Calculated properties

Q: What does r2SCAN+D3(BJ) give for ZnTiMg (P4/nmm)?
A: The cell volume per atom is 17.0 Å³ per atom.